DFT results

Task: estimate the HSE06, with the vacuum from r²SCAN+rVV10 result for the (01-12) surface plane of CsZr2(AsO4)3 (R-3c).
Answer: E_vac − E_CBM (HSE06, most stable face) 2.06 eV